GGA-PBEsol run on AuCa₅Si₂ [Fmmm, orthorhombic], Ga incorporated on the Si sublattice, sublattice concentration 1/8 finished: electronic density of states near the Fermi level (within about 0.4 eV) = 0.614 states/eV per atom
GGA-PBEsol run on Cd₃SSeTe [Cc, monoclinic], Br incorporated on the Te sublattice, sublattice concentration 1/6 finished: energy of substitution = 0.09 eV
HSE run on TaAu, (101) film, about 8 Å thick ({221} on the underlying cubic axes), with Hg for the outermost Au finished: E_vac − EF = 4.29 eV
HSE run on Br₄CaLi₂ [C2/m, monoclinic], Te incorporated on the Br sublattice (3-fold site), sublattice concentration 1/20 finished: unit-cell edge length a = 14.07 angstrom, b-axis lattice constant = 4.336 angstrom, unit-cell edge length c = 7.135 angstrom, mean nearest-neighbor distance dNN of the dopant site = 2.695 angstrom, relative variation of the volume per atom = 2.377 %
HSE run on PRhTi [F4̄3m, cubic] finished: Voigt–Reuss–Hill shear modulus = 70.08 GPa, Hill Young's modulus EH = 187.8 GPa, single-crystal elastic constant C11 = 255.6 GPa, single-crystal elastic constant C12 = 166.2 GPa, single-crystal elastic constant C44 = 94.79 GPa, Hill-averaged Poisson ratio = 0.340
r²SCAN run on GaSrZn (112̄0) [P6₃/mmc, hexagonal], 6.8 Å thick film finished: calculated electronic band gap = 0.00 eV
r²SCAN run on full-Heusler Co₂GeTi (110), 8.2 Å thick film (remark: doubtful) finished: E_vac − EF = 4.38 eV
r²SCAN run on Sc₃Zr (110) [P4/mmm, tetragonal], 6.8 Å thick film finished: average nearest-neighbour interatomic distance = 3.077 angstrom, slab thickness between the outermost nuclei = 4.501 angstrom, shortest nearest-neighbor distance = 2.997 angstrom
GGA-PBEsol run on NiSiSnSr [Pm, monoclinic] finished: volume = 20.8 A^3/atom
r²SCAN+rVV10 run on Au₃BaGe [C2/m, monoclinic] finished: electronic density of states near the Fermi level (within about 0.4 eV) = 0.362 states/eV per atom
BLYP run on BaSrSi [Pnma] (remark: without LO-TO splitting) finished: highest Γ-point phonon frequency = 200 1/cm
r²SCAN+D3(BJ) run on ZrS2I2 [C2/m], sheet, 2 layers finished: VBM depth below vacuum = 6.27 eV